First-principles data

AlN, Mo<sub>Al</sub> center, charge +2, spin 1/2, about Cs symmetry, nucleus: Al with 4 N at 1.87 to 1.96 Å, 3.2 Å from the atom with the most spin, mean of 2 alike by PBEsol on HSE06 geometries (remark: the isotropic part lacks core polarization) -> ²⁷Al Fermi contact coupling A<sub>iso</sub> 16.9 MHz, b(²⁷Al) = (A<sub>∥</sub> − A<sub>iso</sub>)/2 2.22 MHz